First-principles data

crystal, symmetry, system, method, remark, result, experiment
calcium iron fluoride CaFeF5, C2/c, -, r²SCAN+U, -, frequency of the softest optical mode at the Brillouin-zone center 43 cm^-1, -
Ba2ZrTe2Se2, Pbam, -, HSE06, -, theoretical Eg (direct) 1.27 eV, -
ordered Mg0.5Zn0.5Te, Pna2_1, temperature: 300, HSE06, -, HSE06 κph(300 K) along the crystallographic c axis from the Peierls–Boltzmann equation 11.50 W/m·K; increase in lattice thermal conductivity on isotopic purification at 300 K (HSE06) 2.8 %, -
(201)-oriented HfSF surface, P2_13, -, r2SCAN, -, surface energy σ 0.25 J/m^2, -
bismuth cobalt manganese oxide Bi2CoMnO6, R3, -, r²SCAN+U, -, shear modulus 51 GPa; modulus of elasticity 134 GPa, -
Ge2Te3, R-3m, -, r2SCAN, -, enthalpy of formation 0.01 eV atom⁻¹, -
chromium rhodium fluoride CrRhF6, R-3, temperature: 300, HSE06, without scattering by spins, "lattice thermal conductivity along the most conductive direction at 300 K from the Boltzmann transport equation with HSE06 25.37 W/m·K; direction-averaged LTC in the isotopically pure limit at 300 K (phonon BTE at the HSE06 level) 19.45 W/m·K; aa component of the lattice thermal conductivity tensor at 300 K (phonon Boltzmann equation, DFT-HSE06) 16.48 W/m·K; κph,b (300 K, HSE06 BTE) 16.48 W/m·K; HSE06 κph(300 K) along the crystallographic c axis from the Peierls–Boltzmann equation 25.37 W/m·K", -
ordered In0.5Al0.5TeI, Pc, -, HSE06, -, theoretical band gap 2.11 eV, -
Mg3MoO6, R-3, -, r2SCAN, -, magnetic moment per atom 0.00 Bohr magnetons per atom, -
zinc-blende manganese selenide, -, -, r²SCAN+rVV10, -, enthalpy of formation -0.91 eV atom⁻¹, MnSe (Fm-3m): formation enthalpy = -37 kcal/mol (298 K)
(0001)-oriented Al3BS6 surface, P6_3, -, r2SCAN, -, surface energy σ 0.32 J/m^2, -
(100)-oriented arsenopyrite-type RuAsS surface, -, -, r2SCAN, -, surface energy σ 1.27 J/m^2, -
yttrium titanium osmium oxide YTiOsO6, P312, -, HSE06, -, "max. atomic moment 1.43 Bohr magnetons; magnetic polarization J 0.00 T; lowest energy among non-FM spin configurations, referenced to FM -7 meV per magnetic atom", -
Cu2BeSiSe4, I-42m, -, r2SCAN, -, crystal density 5.06 g/cc; formation energy with respect to competing phases 37 meV atom⁻¹; atomization energy per atom 3.77 eV atom⁻¹, -
Ge5AsTe4, I4/mmm, (103) surface, r²SCAN+rVV10, -, E_vac − EF 4.77 eV, -
intermetallic Sr4PtBi2, I-42d, -, r²SCAN+rVV10, -, K0 35 GPa, -